Relaxed structures from a DFT study of one Ta atom on free-standing monolayer 1H-MoSe2 with two neighbouring empty Se columns

They can include metastable forms and reference structures, such as a clean host or a free molecule. Learned potentials proposed many of the starting structures, and made any amorphous part.

A slab (Mo27Se50Ta, net moment 1 μB), relaxed in r2SCAN+rVV10:
78
Lattice="14.8664 8.5831 0 -14.8664 8.5831 0 0 0 17" pbc="T T F"
Se -2.436 4.349 6.746
Se -13.925 8.956 6.742
Se -9.069 10.016 6.742
Se 10.758 10.001 6.708
Se 0.8 4.178 6.767
Se -5.762 4.33 6.786
Se 4.13 4.269 6.761
Se -0.793 7.137 6.832
Se 2.498 7.087 6.846
Se -10.915 7.208 6.827
Se -7.458 7.198 6.805
Se -4.111 7.194 6.799
Se 5.819 7.152 6.808
Se 9.168 7.19 6.818
Se 12.583 7.356 6.834
Se 0.859 10.024 6.822
Se 4.159 9.998 6.807
Se 7.465 10.03 6.799
Se -5.723 10.065 6.805
Se -2.408 10.068 6.816
Se -7.388 12.896 6.818
Se 2.546 12.89 6.761
Se 5.801 12.893 6.793
Se -4.004 12.971 6.841
Se -0.678 13.038 6.836
Mo 0.588 2.299 8.385
Mo -2.532 2.458 8.361
Mo -7.425 5.27 8.446
Mo -4.11 5.271 8.441
Mo -9.129 8.174 8.447
Mo -10.596 11.023 8.444
Mo 9.134 10.998 8.435
Mo 2.483 5.112 8.464
Mo -0.796 5.195 8.474
Mo 5.781 5.243 8.46
Mo 9.152 5.289 8.466
Mo -12.791 7.495 8.477
Mo -5.766 8.146 8.452
Mo -2.448 8.131 8.467
Mo 0.85 8.099 8.475
Mo 4.17 8.09 8.47
Mo 7.482 8.123 8.458
Mo 10.843 8.188 8.463
Mo 13.99 8.637 8.539
Mo -7.405 10.971 8.453
Mo -4.057 11.025 8.466
Mo -0.756 11.032 8.474
Mo 2.522 10.954 8.469
Mo 5.812 10.979 8.458
Mo 4.156 13.836 8.463
Mo 1.104 13.937 8.47
Mo -2.331 13.988 8.482
Se 4.141 4.247 10.149
Se -5.771 4.324 10.089
Se -0.801 7.144 10.114
Se 2.502 7.083 10.097
Se 5.827 7.149 10.118
Se -10.879 7.208 10.099
Se -7.461 7.195 10.088
Se -4.123 7.185 10.107
Se 9.16 7.198 10.105
Se -9.073 10.009 10.15
Se 0.864 10.026 10.124
Se 4.17 10.003 10.125
Se 7.483 10.039 10.104
Se -5.734 10.058 10.108
Se -2.416 10.064 10.123
Se 10.826 10.067 10.129
Se -7.391 12.886 10.101
Se 5.814 12.895 10.115
Se -4.018 12.961 10.103
Se -0.671 13.032 10.115
Se 0.806 4.118 10.206
Se -2.459 4.311 10.185
Se 12.565 7.331 10.167
Se 2.556 12.893 10.171
Ta -0.977 2.084 10.292
Se -13.861 9.024 10.283

A slab (Mo27Se50Ta, net moment 1 μB), relaxed in r2SCAN+rVV10:
78
Lattice="14.8664 8.5831 0 -14.8664 8.5831 0 0 0 17" pbc="T T F"
Se 0.71 4.198 6.746
Se -2.461 4.377 6.68
Se -4.158 7.207 6.748
Se 4.058 4.188 6.776
Se -5.788 4.293 6.773
Se 7.453 4.309 6.782
Se -10.9 7.086 6.755
Se 2.475 7.092 6.783
Se 5.821 7.125 6.789
Se -7.507 7.17 6.771
Se -0.832 7.177 6.762
Se 9.233 7.21 6.816
Se 12.735 7.368 6.793
Se -9.213 10.001 6.769
Se 0.843 10.015 6.765
Se 4.155 9.979 6.778
Se 7.487 10.005 6.794
Se 10.826 10.043 6.76
Se -5.8 10.063 6.76
Se -2.453 10.079 6.75
Se 5.789 12.842 6.778
Se 2.498 12.884 6.752
Se -4.007 12.974 6.784
Se -0.671 12.995 6.752
Se -12.872 9.682 6.968
Mo 3.945 2.282 8.382
Mo -2.467 2.51 8.387
Mo -7.451 5.248 8.425
Mo 2.413 5.152 8.421
Mo 5.76 5.203 8.428
Mo -4.138 5.288 8.395
Mo -0.86 5.256 8.416
Mo -9.206 8.101 8.415
Mo -5.82 8.144 8.406
Mo 0.826 8.101 8.417
Mo 4.146 8.066 8.432
Mo 7.503 8.099 8.445
Mo -2.489 8.159 8.403
Mo 2.495 10.943 8.427
Mo 5.81 10.94 8.444
Mo -7.481 10.972 8.415
Mo -4.101 11.026 8.408
Mo -0.782 11.019 8.417
Mo 9.142 10.979 8.446
Mo 4.135 13.786 8.443
Mo -5.705 13.866 8.427
Mo -2.276 13.95 8.408
Mo 0.983 13.951 8.42
Mo -0.375 16.664 8.433
Mo 0.444 2.413 8.494
Mo -12.648 7.624 8.472
Mo 10.928 8.2 8.469
Se 4.05 4.177 10.041
Se -9.227 10.012 10.031
Se -3.999 12.953 10.042
Ta -1.248 1.111 10.133
Se 0.734 4.224 10.138
Se -5.776 4.33 10.07
Se -2.494 4.333 10.084
Se -10.863 7.113 10.126
Se 2.467 7.091 10.065
Se 5.809 7.114 10.08
Se -7.497 7.188 10.057
Se -4.155 7.202 10.055
Se -0.848 7.184 10.061
Se 9.212 7.182 10.081
Se 0.834 10.008 10.074
Se 4.141 9.976 10.089
Se 7.481 10.004 10.099
Se -5.794 10.057 10.054
Se -2.46 10.071 10.062
Se -7.41 12.879 10.063
Se 2.478 12.874 10.097
Se 5.8 12.851 10.099
Se -0.684 12.971 10.076
Se -2.159 15.848 10.146
Se 10.869 10.052 10.177
Se -13.549 9.29 10.32

A slab (Mo27Se50Ta, net moment 3 μB), relaxed in r2SCAN+rVV10:
78
Lattice="14.8664 8.5831 0 -14.8664 8.5831 0 0 0 17" pbc="T T F"
Se -2.436 4.33 6.746
Se 10.731 9.997 6.674
Se 2.527 12.882 6.734
Se -5.767 4.346 6.778
Se 4.149 4.333 6.753
Se -0.789 7.078 6.827
Se 2.494 7.124 6.799
Se -10.895 7.164 6.793
Se -7.487 7.218 6.799
Se -4.125 7.192 6.798
Se 5.829 7.174 6.775
Se 9.175 7.188 6.795
Se 12.596 7.376 6.804
Se -13.815 9.036 6.771
Se -9.215 10.048 6.802
Se -2.426 10.046 6.795
Se 0.838 10.014 6.799
Se 4.152 10.007 6.776
Se 7.457 10.035 6.767
Se -5.769 10.071 6.793
Se -7.376 12.901 6.787
Se 5.801 12.891 6.77
Se -4.004 12.96 6.81
Se -0.686 13.039 6.802
Se 0.905 4.027 6.881
Mo -2.605 2.47 8.369
Mo -7.44 5.285 8.431
Mo -4.112 5.271 8.44
Mo 5.847 5.281 8.44
Mo -9.189 8.147 8.444
Mo 4.167 8.105 8.442
Mo 7.484 8.136 8.431
Mo -5.793 8.157 8.443
Mo 10.847 8.194 8.434
Mo -7.45 11.002 8.438
Mo -4.075 11.016 8.443
Mo -0.775 11.029 8.444
Mo 2.507 10.952 8.439
Mo 5.807 10.978 8.431
Mo 9.108 10.999 8.41
Mo 4.145 13.813 8.441
Mo -5.707 13.864 8.438
Mo 1.096 13.94 8.44
Mo -2.334 13.992 8.444
Mo 1.67 2.212 8.516
Mo 4.005 2.544 8.454
Mo -0.811 5.148 8.497
Mo 2.522 5.216 8.459
Mo -12.751 7.504 8.472
Mo -2.445 8.114 8.454
Mo 0.848 8.087 8.454
Mo 14.026 8.662 8.52
Ta -0.785 2.185 10.006
Se -5.786 4.33 10.073
Se 4.176 4.331 10.15
Se -0.795 7.12 10.108
Se 2.51 7.149 10.102
Se -10.857 7.151 10.106
Se -7.483 7.209 10.076
Se -4.134 7.192 10.095
Se 5.841 7.179 10.1
Se 9.171 7.198 10.073
Se 12.594 7.345 10.112
Se -9.209 10.045 10.091
Se 0.844 10.025 10.092
Se 4.162 10.015 10.096
Se 7.472 10.041 10.083
Se -5.773 10.072 10.089
Se -2.428 10.057 10.098
Se 10.777 10.065 10.118
Se -7.373 12.9 10.092
Se 2.532 12.879 10.144
Se 5.808 12.883 10.095
Se -4.01 12.959 10.073
Se -0.681 13.036 10.078
Se 0.937 4.121 10.177
Se -2.454 4.296 10.203
Se -13.787 8.944 10.326

A slab (Mo27Se50Ta, net moment 3 μB), relaxed in r2SCAN+rVV10:
78
Lattice="14.8664 8.5831 0 -14.8664 8.5831 0 0 0 17" pbc="T T F"
Se -2.423 4.379 6.673
Se -9.024 10.041 6.735
Se 10.768 10.032 6.745
Se 0.778 4.074 6.805
Se 4.1 4.162 6.804
Se -5.778 4.326 6.777
Se 7.482 4.355 6.799
Se -0.769 7.13 6.795
Se 2.509 7.074 6.811
Se -7.395 7.202 6.77
Se -4.093 7.196 6.767
Se 5.821 7.165 6.796
Se 9.211 7.231 6.826
Se -10.783 7.358 6.794
Se -13.864 8.952 6.771
Se -2.429 10.036 6.775
Se 0.874 10.025 6.787
Se 4.129 10.047 6.793
Se -5.721 10.072 6.777
Se 7.444 10.064 6.797
Se -4.054 12.949 6.799
Se -0.809 12.911 6.752
Se 2.426 13.043 6.802
Se 5.74 12.962 6.799
Se -2.166 15.873 6.88
Mo -2.571 2.524 8.368
Mo 2.45 5.112 8.445
Mo -0.805 5.18 8.434
Mo 5.796 5.244 8.445
Mo -7.428 5.305 8.43
Mo -4.103 5.283 8.409
Mo -2.435 8.121 8.431
Mo 0.874 8.098 8.439
Mo 4.157 8.108 8.444
Mo -9.021 8.174 8.441
Mo -5.735 8.152 8.431
Mo -10.655 10.751 8.442
Mo -7.362 11.023 8.44
Mo -4.067 11.01 8.443
Mo -0.781 10.967 8.44
Mo 2.482 11.038 8.438
Mo 5.775 11.026 8.442
Mo 9.115 11.013 8.439
Mo 4.085 13.971 8.444
Mo 0.38 2.193 8.521
Mo 9.156 5.309 8.454
Mo 7.486 8.148 8.454
Mo 10.871 8.216 8.496
Mo -12.007 8.795 8.472
Mo -2.387 13.879 8.459
Mo 0.668 13.932 8.453
Mo -0.213 16.119 8.516
Ta -1.417 1.092 10.007
Se 0.804 4.092 10.113
Se 4.105 4.159 10.079
Se -5.774 4.35 10.072
Se -2.46 4.304 10.117
Se 7.475 4.344 10.093
Se -0.78 7.13 10.074
Se 2.507 7.081 10.074
Se -7.384 7.199 10.095
Se -4.091 7.178 10.083
Se 5.811 7.162 10.098
Se 9.172 7.216 10.108
Se -10.753 7.331 10.106
Se -9.018 10.037 10.145
Se -2.428 10.023 10.1
Se 0.877 10.023 10.093
Se -5.723 10.059 10.097
Se 4.126 10.051 10.089
Se 7.439 10.072 10.095
Se -4.068 12.923 10.102
Se -0.794 12.89 10.15
Se 2.43 13.04 10.091
Se 5.75 12.964 10.075
Se 10.788 10.064 10.203
Se -2.232 15.8 10.176
Se -13.771 8.973 10.327

A slab (Mo27Se50Ta, net moment 3 μB), relaxed in r2SCAN+rVV10:
78
Lattice="14.8664 8.5831 0 -14.8664 8.5831 0 0 0 17" pbc="T T F"
Se -2.428 4.584 6.696
Se 0.763 4.257 6.793
Se 9.158 7.149 6.79
Se -7.461 7.18 6.848
Se -4.152 7.249 6.835
Se -0.765 7.281 6.828
Se -10.936 7.386 6.846
Se -9.099 10.008 6.804
Se -2.465 10.026 6.833
Se 0.923 10.027 6.844
Se 4.216 10.029 6.845
Se -5.787 10.051 6.83
Se -0.794 12.769 6.772
Se -4.094 12.869 6.839
Se 2.513 12.94 6.796
Se 0.657 0.55 6.857
Se 4.081 4.154 6.862
Se -5.727 4.313 6.854
Se 7.45 4.31 6.853
Se 2.539 7.107 6.863
Se 5.843 7.149 6.856
Se 11.175 9.996 6.91
Se 7.589 10.056 6.875
Se 5.754 12.954 6.878
Se -2.171 15.656 6.858
Mo 0.16 2.589 8.5
Mo -2.283 2.998 8.5
Mo 2.465 5.161 8.5
Mo 5.784 5.22 8.5
Mo -7.41 5.275 8.5
Mo -4.132 5.369 8.5
Mo -0.796 5.412 8.5
Mo 10.777 7.947 8.5
Mo -9.128 8.148 8.5
Mo 0.903 8.14 8.5
Mo 4.194 8.11 8.5
Mo 7.544 8.107 8.5
Mo -5.803 8.167 8.5
Mo -2.465 8.157 8.5
Mo -12.155 8.84 8.5
Ta 13.203 9.102 8.5
Mo -10.74 10.744 8.5
Mo -0.783 10.909 8.5
Mo -7.416 10.992 8.5
Mo -4.121 10.975 8.5
Mo 2.563 11.003 8.5
Mo 5.856 10.998 8.5
Mo 9.297 11.001 8.5
Mo 0.785 13.64 8.5
Mo -2.388 13.705 8.5
Mo -5.728 13.854 8.5
Mo 4.031 13.956 8.5
Mo -0.048 15.721 8.5
Se 0.657 0.55 10.143
Se 4.081 4.154 10.138
Se -5.728 4.313 10.146
Se 7.45 4.31 10.147
Se 2.539 7.108 10.136
Se 5.843 7.149 10.144
Se 11.175 9.996 10.089
Se 7.589 10.056 10.125
Se 5.754 12.954 10.122
Se -2.171 15.656 10.142
Se 0.763 4.257 10.207
Se 9.158 7.149 10.21
Se -7.461 7.18 10.152
Se -4.152 7.249 10.165
Se -0.765 7.281 10.172
Se -10.936 7.386 10.154
Se -9.099 10.008 10.196
Se -2.465 10.026 10.167
Se 0.923 10.027 10.156
Se 4.216 10.029 10.155
Se -5.788 10.051 10.17
Se -0.794 12.769 10.228
Se -4.094 12.869 10.161
Se 2.513 12.94 10.204
Se -2.428 4.585 10.304

A slab (Mo27Se50Ta, net moment 3 μB), relaxed in r2SCAN+rVV10:
78
Lattice="14.8664 8.5831 0 -14.8664 8.5831 0 0 0 17" pbc="T T F"
Se -13.929 9.03 6.589
Se -5.793 4.315 6.948
Se -2.463 4.348 6.894
Se 10.803 10.019 6.916
Se -2.235 15.818 6.914
Se 0.824 4.149 6.964
Se 5.791 7.127 7.049
Se -10.871 7.241 6.982
Se -7.477 7.213 6.99
Se -4.139 7.224 6.978
Se -0.808 7.16 7.006
Se 9.193 7.187 7.044
Se 0.827 10.013 7.023
Se 4.106 9.991 7.009
Se 7.436 9.999 6.978
Se -5.78 10.09 7.038
Se -2.456 10.072 7.024
Se 5.75 12.885 6.962
Se -0.761 12.968 7.016
Se 2.402 12.955 6.991
Se 4.079 4.199 7.095
Se 7.448 4.327 7.072
Se 2.477 7.06 7.065
Se -9.178 10.063 7.077
Se -4.038 12.956 7.062
Mo 1.05 2.089 8.446
Mo -0.3 16.409 8.435
Mo -2.492 2.471 8.583
Mo -0.862 5.194 8.61
Mo -7.454 5.266 8.607
Mo -4.135 5.281 8.591
Mo -12.622 8.017 8.613
Mo 10.939 8.196 8.625
Mo 5.779 10.973 8.63
Mo 9.113 10.976 8.597
Mo 4.087 13.865 8.606
Mo 2.414 5.115 8.712
Mo 5.769 5.236 8.729
Mo 9.152 5.29 8.703
Mo -9.149 8.136 8.661
Mo -5.795 8.148 8.65
Mo -2.47 8.133 8.655
Mo 0.832 8.09 8.68
Mo 4.129 8.085 8.691
Mo 7.482 8.123 8.669
Mo -7.443 10.996 8.713
Mo -4.087 11.026 8.697
Mo -0.795 11.013 8.684
Mo 2.465 10.993 8.658
Mo -2.343 13.976 8.681
Mo 0.805 14.01 8.654
Mo 4.067 2.349 8.803
Ta -0.696 1.38 10.08
Se -5.787 4.314 10.245
Se 0.653 3.987 10.288
Se -2.505 4.312 10.28
Se -10.855 7.142 10.278
Se -0.83 7.11 10.292
Se 2.455 7.084 10.334
Se -7.466 7.162 10.283
Se -4.141 7.167 10.286
Se 5.816 7.177 10.345
Se 9.233 7.238 10.293
Se 12.827 7.476 10.301
Se -5.76 10.042 10.335
Se -2.444 10.038 10.337
Se 0.846 10.022 10.326
Se 4.128 10.036 10.309
Se 7.464 10.051 10.286
Se 10.814 10.074 10.282
Se 5.756 12.902 10.259
Se -4.021 12.974 10.338
Se -0.726 12.991 10.341
Se 2.445 12.97 10.291
Se 4.099 4.256 10.411
Se 7.47 4.326 10.362
Se -12.539 9.777 10.381
Se -9.095 9.993 10.384

A slab (Mo27Se50Ta, net moment 3 μB), relaxed in r2SCAN+rVV10:
78
Lattice="14.8664 8.5831 0 -14.8664 8.5831 0 0 0 17" pbc="T T F"
Se 0.938 0.726 6.686
Se 12.447 7.321 6.823
Se -0.759 12.988 6.799
Se -2.416 4.236 6.928
Se 0.941 4.176 6.914
Se 7.476 4.343 6.923
Se -5.764 4.363 6.931
Se 4.159 4.383 6.866
Se -0.788 7.111 6.926
Se -10.907 7.235 6.879
Se -7.502 7.243 6.933
Se -4.126 7.188 6.912
Se 2.514 7.193 6.92
Se 5.83 7.214 6.925
Se 9.138 7.236 6.938
Se -2.435 10.039 6.904
Se 0.863 10.022 6.925
Se 4.165 10.043 6.93
Se -9.231 10.091 6.927
Se -5.784 10.073 6.91
Se 7.463 10.08 6.928
Se 10.78 10.094 6.9
Se -4.068 12.945 6.905
Se 2.521 12.856 6.873
Se 5.788 12.933 6.919
Mo 0.136 15.504 7.033
Mo 1.629 2.376 8.537
Mo -12.788 7.682 8.463
Mo -0.776 11.023 8.549
Mo -2.365 13.938 8.508
Mo -2.483 2.329 8.579
Mo 3.971 2.608 8.565
Mo -0.773 5.169 8.565
Mo -7.443 5.319 8.569
Mo -4.098 5.29 8.577
Mo 2.532 5.287 8.572
Mo 5.844 5.315 8.58
Mo 9.151 5.306 8.568
Mo -2.45 8.119 8.56
Mo 0.852 8.115 8.575
Mo 4.168 8.144 8.588
Mo -9.231 8.178 8.561
Mo -5.791 8.167 8.563
Mo 7.472 8.175 8.589
Mo 10.809 8.222 8.587
Mo -7.451 11.017 8.566
Mo -4.085 11.022 8.551
Mo 2.509 10.98 8.595
Mo 5.803 11.023 8.585
Mo 9.108 11.029 8.59
Mo 0.983 13.778 8.568
Mo 4.091 13.878 8.554
Ta 13.96 8.552 8.671
Se 0.941 4.135 10.206
Se -2.423 4.245 10.216
Se 7.488 4.333 10.22
Se -5.773 4.376 10.224
Se -0.8 7.108 10.208
Se -10.96 7.215 10.199
Se -4.124 7.204 10.221
Se 2.501 7.184 10.241
Se 9.153 7.22 10.227
Se -7.51 7.251 10.195
Se 0.83 10.036 10.225
Se -9.236 10.083 10.203
Se -5.771 10.078 10.211
Se -2.429 10.052 10.201
Se 7.457 10.082 10.248
Se -4.02 12.956 10.182
Se -0.741 12.972 10.205
Se 5.776 12.958 10.218
Se 0.963 0.619 10.276
Se 4.151 4.368 10.282
Se 5.83 7.205 10.251
Se 12.521 7.27 10.282
Se 4.167 10.047 10.251
Se 10.778 10.083 10.268
Se 2.566 12.907 10.314

A slab (Mo27Se50Ta, net moment 3 μB), relaxed in r2SCAN+rVV10:
78
Lattice="14.8664 8.5831 0 -14.8664 8.5831 0 0 0 17" pbc="T T F"
Se 2.72 12.817 6.702
Se -2.409 4.329 6.795
Se 4.117 4.334 6.801
Se -5.729 4.386 6.849
Se -10.834 7.18 6.818
Se -4.087 7.245 6.843
Se 2.482 7.165 6.844
Se 5.803 7.174 6.829
Se 9.101 7.223 6.85
Se -14.045 9.014 6.814
Se 4.19 9.993 6.836
Se 7.443 10.054 6.833
Se 10.686 10.121 6.77
Se -4.133 12.943 6.786
Se 5.894 12.909 6.835
Se 0.925 4.072 6.86
Se 7.442 4.33 6.852
Se -0.782 7.128 6.879
Se -7.456 7.252 6.862
Se 12.463 7.395 6.865
Se -9.235 10.073 6.858
Se -5.773 10.09 6.857
Se -2.385 10.143 6.867
Se 0.856 10.083 6.855
Se -0.65 13.257 6.895
Mo 1.611 2.278 8.5
Mo -2.665 2.485 8.5
Mo 3.942 2.545 8.5
Mo -0.78 5.141 8.5
Mo 2.493 5.247 8.5
Mo -7.379 5.323 8.5
Mo -4.063 5.334 8.5
Mo 5.806 5.292 8.5
Mo 9.119 5.299 8.5
Mo -12.631 7.5 8.5
Mo 4.163 8.102 8.5
Mo 7.434 8.149 8.5
Mo -9.177 8.169 8.5
Mo -5.762 8.182 8.5
Mo -2.43 8.185 8.5
Mo 0.856 8.15 8.5
Mo 10.701 8.282 8.5
Ta 13.684 9.218 8.5
Mo -7.468 11.015 8.5
Mo 2.566 10.952 8.5
Mo 5.82 10.997 8.5
Mo 9.062 11.042 8.5
Mo -4.088 11.077 8.5
Mo -0.724 11.142 8.5
Mo 1.378 13.705 8.5
Mo 4.241 13.823 8.5
Mo -2.624 13.916 8.5
Mo -0.449 15.36 8.5
Se 0.925 4.072 10.14
Se 7.442 4.33 10.149
Se -0.782 7.128 10.121
Se -7.456 7.252 10.137
Se 12.463 7.395 10.135
Se -9.235 10.073 10.142
Se -5.773 10.089 10.143
Se -2.385 10.142 10.133
Se 0.856 10.083 10.145
Se -0.651 13.257 10.105
Se -2.409 4.329 10.204
Se 4.117 4.334 10.199
Se -5.729 4.386 10.151
Se -10.834 7.181 10.182
Se -4.087 7.244 10.157
Se 2.482 7.165 10.156
Se 5.803 7.174 10.172
Se 9.101 7.223 10.151
Se -14.045 9.015 10.186
Se 4.19 9.993 10.164
Se 7.443 10.055 10.167
Se 10.686 10.121 10.229
Se -4.133 12.943 10.214
Se 5.894 12.909 10.165
Se 2.72 12.817 10.298

A slab (Mo27Se50Ta, net moment 3 μB), relaxed in r2SCAN+rVV10:
78
Lattice="14.8664 8.5831 0 -14.8664 8.5831 0 0 0 17" pbc="T T F"
Se -2.278 15.798 6.728
Se -2.438 4.315 6.795
Se 0.754 4.275 6.776
Se -0.829 7.176 6.842
Se -12.649 9.835 6.849
Se -2.477 10.042 6.838
Se 0.849 10.019 6.839
Se -4.09 12.904 6.85
Se -0.741 12.932 6.817
Se 2.431 12.945 6.845
Se 4.09 4.209 6.888
Se -5.78 4.277 6.881
Se 7.439 4.298 6.885
Se 2.495 7.134 6.853
Se 5.823 7.142 6.89
Se -10.915 7.17 6.892
Se -7.505 7.161 6.884
Se -4.159 7.172 6.853
Se 9.21 7.199 6.909
Se -9.193 10.008 6.903
Se -5.821 10.031 6.876
Se 4.152 10.02 6.871
Se 7.495 10.016 6.896
Se 10.893 10.029 6.863
Se 5.757 12.883 6.887
Mo -0.463 16.318 8.335
Mo 3.964 2.299 8.539
Mo -2.353 2.429 8.508
Mo 0.642 2.366 8.456
Mo -7.452 5.247 8.534
Mo -0.833 5.247 8.48
Mo 2.439 5.207 8.492
Mo 5.769 5.22 8.534
Mo -4.12 5.253 8.497
Mo -12.703 7.959 8.52
Mo -9.186 8.107 8.54
Mo -5.819 8.115 8.521
Mo -2.487 8.133 8.496
Mo 0.836 8.111 8.495
Mo 4.144 8.1 8.522
Mo 7.503 8.11 8.543
Mo 10.965 8.15 8.523
Mo -7.483 10.971 8.537
Mo -4.12 10.994 8.507
Mo -0.798 10.986 8.488
Mo 2.472 10.988 8.506
Mo 5.804 10.968 8.538
Mo 9.176 10.952 8.541
Mo -5.725 13.846 8.524
Mo 4.064 13.848 8.528
Mo -2.378 13.878 8.461
Mo 0.812 13.994 8.48
Ta -0.825 1.031 10.034
Se 0.768 4.219 10.139
Se -0.829 7.164 10.139
Se -4.045 12.917 10.147
Se -0.747 12.94 10.135
Se 4.062 4.236 10.157
Se -5.759 4.297 10.168
Se -2.448 4.292 10.163
Se 7.449 4.305 10.18
Se 2.471 7.123 10.154
Se 5.807 7.144 10.178
Se -10.93 7.168 10.174
Se -7.49 7.165 10.182
Se -4.138 7.166 10.157
Se 9.235 7.186 10.159
Se -9.192 10.01 10.181
Se -5.795 10.032 10.168
Se -2.46 10.042 10.154
Se 0.834 10.017 10.154
Se 4.126 10.021 10.173
Se 7.493 10.017 10.192
Se 10.957 10.006 10.228
Se 2.393 12.947 10.159
Se 5.75 12.887 10.182
Se -2.098 15.801 10.175
Se 2.035 1.212 10.272

A slab (Mo27Se50Ta, net moment 3 μB), relaxed in r2SCAN+rVV10:
78
Lattice="14.8664 8.5831 0 -14.8664 8.5831 0 0 0 17" pbc="T T F"
Se -13.93 9.119 6.633
Se 4.148 4.275 6.742
Se -2.422 4.386 6.692
Se 2.517 7.13 6.749
Se -10.876 7.232 6.743
Se 5.838 7.177 6.74
Se 4.148 10.049 6.738
Se 7.478 10.046 6.735
Se 10.826 9.995 6.673
Se -0.748 12.939 6.721
Se 5.767 12.926 6.746
Se 0.888 4.089 6.79
Se -5.755 4.335 6.757
Se 7.478 4.32 6.756
Se -0.778 7.108 6.78
Se -7.484 7.219 6.771
Se -4.131 7.187 6.767
Se 9.205 7.185 6.761
Se -2.443 10.023 6.754
Se 0.856 10.018 6.751
Se -9.211 10.074 6.78
Se -5.785 10.058 6.755
Se -4.042 12.916 6.753
Se 2.43 12.981 6.756
Se -2.18 15.842 6.75
Mo 1.456 2.236 8.414
Mo 3.973 2.474 8.447
Mo -2.563 2.577 8.358
Mo 2.518 5.212 8.402
Mo -7.44 5.285 8.401
Mo -4.096 5.272 8.412
Mo 5.827 5.276 8.406
Mo -12.637 7.904 8.426
Mo -2.445 8.11 8.416
Mo 0.867 8.099 8.407
Mo 4.173 8.129 8.394
Mo 7.504 8.14 8.391
Mo -9.181 8.168 8.415
Mo -5.795 8.156 8.412
Mo 10.91 8.159 8.382
Mo -7.45 11.003 8.41
Mo -4.095 10.995 8.406
Mo -0.785 10.993 8.403
Mo 2.489 11.006 8.397
Mo 5.808 11.002 8.39
Mo 9.15 10.982 8.38
Mo -5.706 13.854 8.4
Mo -2.363 13.888 8.401
Mo 4.099 13.894 8.401
Mo 0.768 13.984 8.406
Mo -0.333 16.318 8.436
Mo -0.798 5.197 8.457
Ta -0.679 2.317 10.018
Se -5.776 4.311 10.044
Se -7.48 7.207 10.046
Se 2.531 7.154 10.047
Se 9.208 7.198 10.023
Se 7.487 10.048 10.04
Se 4.154 10.052 10.047
Se -4.045 12.919 10.049
Se 5.768 12.914 10.043
Se 2.43 12.974 10.047
Se 4.157 4.305 10.102
Se 7.485 4.328 10.056
Se -10.842 7.211 10.083
Se -4.135 7.192 10.062
Se -0.777 7.151 10.072
Se 5.845 7.191 10.051
Se -2.44 10.036 10.062
Se 0.864 10.027 10.052
Se 10.848 10.021 10.062
Se -9.2 10.064 10.066
Se -5.782 10.063 10.065
Se -0.752 12.94 10.083
Se -2.228 15.815 10.067
Se 0.933 4.234 10.172
Se -2.431 4.344 10.213
Se -13.939 8.952 10.367

A slab (Mo27Se50Ta, net moment 3 μB), relaxed in r2SCAN+rVV10:
78
Lattice="14.8664 8.5831 0 -14.8664 8.5831 0 0 0 17" pbc="T T F"
Se -2.363 4.305 6.708
Se 4.165 4.355 6.723
Se -13.88 9.123 6.667
Se 10.73 10.004 6.714
Se 0.948 4.117 6.796
Se -5.752 4.337 6.783
Se -0.758 7.135 6.783
Se -10.917 7.208 6.759
Se -7.489 7.224 6.784
Se -4.104 7.19 6.766
Se 2.531 7.181 6.768
Se 5.856 7.207 6.769
Se 9.195 7.201 6.801
Se 12.613 7.303 6.763
Se 0.861 10.044 6.777
Se -9.224 10.071 6.78
Se -5.765 10.066 6.765
Se -2.414 10.055 6.768
Se 4.164 10.057 6.772
Se 7.471 10.074 6.786
Se -7.362 12.911 6.773
Se -3.99 12.95 6.792
Se 2.492 12.944 6.753
Se 5.785 12.931 6.779
Se -0.677 13 6.772
Mo -2.631 2.431 8.384
Mo 3.963 2.566 8.419
Mo -0.745 5.179 8.408
Mo -7.431 5.302 8.428
Mo -4.06 5.268 8.408
Mo 2.543 5.271 8.426
Mo 5.862 5.302 8.422
Mo -12.77 7.661 8.427
Mo -2.429 8.127 8.418
Mo 0.881 8.124 8.425
Mo 4.185 8.146 8.429
Mo -9.208 8.162 8.418
Mo -5.778 8.155 8.415
Mo 7.504 8.159 8.436
Mo -7.439 11.005 8.417
Mo -4.07 11.006 8.419
Mo -0.767 11.026 8.435
Mo 2.509 10.999 8.432
Mo 5.804 11.02 8.437
Mo 9.134 11.012 8.437
Mo -5.689 13.869 8.43
Mo -2.296 13.949 8.426
Mo 4.111 13.878 8.438
Mo 0.962 13.966 8.436
Mo -0.48 16.583 8.384
Mo 1.629 2.301 8.45
Mo 10.846 8.185 8.466
Ta -1.451 0.996 10.104
Se 0.945 4.152 10.066
Se -2.374 4.269 10.086
Se -5.744 4.367 10.069
Se 4.169 4.351 10.117
Se -0.767 7.124 10.053
Se -10.897 7.231 10.086
Se -7.485 7.236 10.052
Se -4.102 7.184 10.062
Se 2.529 7.18 10.084
Se 5.848 7.196 10.088
Se 9.165 7.184 10.085
Se -2.425 10.044 10.076
Se 0.861 10.034 10.082
Se -9.222 10.076 10.057
Se -5.768 10.061 10.066
Se 4.16 10.051 10.093
Se 7.464 10.072 10.089
Se -7.368 12.902 10.07
Se -3.999 12.933 10.055
Se 2.485 12.931 10.108
Se 5.791 12.937 10.09
Se -0.691 12.985 10.102
Se 10.756 10.025 10.225
Se -2.349 15.807 10.217
Se -13.765 9.197 10.333
